Computed values

According to optB86b-vdW on r2SCAN geometries, Al on Si's site in Ni3Si (Pm-3m) (rich limits set by the pure elements or spontaneous vacancies, ignoring other compounds) (remark: not checked against measurements) has an Al impurity formation energy in the Ni-rich limit, referenced to bulk Al of -1.78 eV and an Al impurity formation energy in the Si-rich limit, referenced to bulk Al of 0.02 eV.

At the r2SCAN+rVV10 level, one He atom in amorphous CaMgSi2O6 (at one cell's lowest site, centred 2.9 Å from the nearest atom of the undisturbed glass, closest contact He to O 2.91 Å) (remark: not checked against measurements; a learned potential made the glass) shows an incorporation energy E_inc (free-gas reference, negative means bound) of -0.05 eV and a vibrational zero-point contribution to the solution energy E_sol of 0.02 eV.

According to optB86b-vdW on r2SCAN geometries, ruthenium on the nickel site (RuNi) in Ni2Al3 (P-3m1) (remark: not checked against measurements) has a dissolution energy of Ru with elemental bulk Ru and Ni as reference states of 0.57 eV.

According to r2SCAN+rVV10 on r2SCAN geometries, interstitial Rh in amorphous Na2Si2O5 (charge +3, Fermi level at mid-gap, mean over cells' lowest sites) (remark: not checked against measurements; a learned potential made the glass) has a solution energy referenced to bulk Rh of 4.76 eV and an incorporation energy relative to an isolated Rh atom of -1.02 eV.